Simulation summary

According to WC, the (110) facet of TiTaSi4 (space group F222) (8.3-Å-thick slab) (remark: doubtful: it includes the strain energy of another functional's geometry) has a surface energy of 2.73 J/m².

At the PBEsol level, the neutral Te_Se defect in ordered CdSe0.5Te0.5 (space group R3m) (supercell size: 28 atoms, reference: pure elements) shows a formation energy of 0.32 eV.